{"formula": "hcp Ag", "xc": "DFT-LDA", "DOS within ~0.4 eV of EF [states/eV per atom]": 0.281}
{"formula": "Ni12ZnSb3", "sg": "P4/mmm", "xc": "GGA-PBEsol", "DOS within ~0.4 eV of EF [states/eV per atom]": 0.772, "polycrystalline shear modulus in the Voigt-Reuss-Hill approximation [GPa]": 82.98, "E_Hill [GPa]": 218.0, "elastic constant C11 [GPa]": 289.3, "elastic constant C12 [GPa]": 140.2, "elastic constant C13 [GPa]": 158.3}
{"formula": "MAX-phase Ti2GaC", "case": "Mo incorporated on the Ti sublattice (MoTi), 1 out of 16", "xc": "WC", "DOS within ~0.4 eV of EF [states/eV per atom]": 0.384}
{"formula": "Sc4AsBi3", "sg": "Cmmm", "case": "neutral missing Bi atom (VBi) (site 2 of 2), supercell size: 32 atoms", "xc": "HSE12s", "DOS within ~0.4 eV of EF [states/eV per atom]": 0.197}
{"formula": "BaMg3Ga2", "sg": "P-1", "case": "neutral missing Mg atom (VMg) (next to 3 Ga and 6 Mg), supercell size: 36 atoms", "xc": "r²SCAN", "DOS within ~0.4 eV of EF [states/eV per atom]": 0.493}
{"formula": "TaW2", "sg": "I4/mmm", "case": "neutral missing W atom (VW), supercell size: 27 atoms", "xc": "GGA-PBEsol", "DOS within ~0.4 eV of EF [states/eV per atom]": 0.522}
{"formula": "Sc2GeTe", "sg": "R-3m", "case": "neutral Sc-on-Ge antisite, 28-atom cell", "xc": "HSE12s", "DOS within ~0.4 eV of EF [states/eV per atom]": 0.391}
{"formula": "La2Ni3ZnSi4", "sg": "C222", "case": "Co incorporated on the Ni sublattice (CoNi) (5-fold site), 1 out of 9", "xc": "GGA-PBEsol", "DOS within ~0.4 eV of EF [states/eV per atom]": 0.474}
{"formula": "NiAu2Zn", "sg": "P4/mmm", "xc": "optB86b-vdW", "remark": "doubtful", "DOS within ~0.4 eV of EF [states/eV per atom]": 0.457}
{"formula": "YAu2Si2", "sg": "I4/mmm", "xc": "SOGGA", "DOS within ~0.4 eV of EF [states/eV per atom]": 0.251}
{"formula": "Heusler UNi2In", "case": "Zr incorporated on the U sublattice (ZrU), 1 out of 8", "xc": "GGA-PBEsol", "DOS within ~0.4 eV of EF [states/eV per atom]": 1.519}
{"formula": "Zr6Cu2PN", "sg": "C2/m", "xc": "HSE", "DOS within ~0.4 eV of EF [states/eV per atom]": 0.511, "mixing enthalpy with respect to Cmcm Zr3CuN and Cmcm Zr3CuP [meV per atom]": 12.21}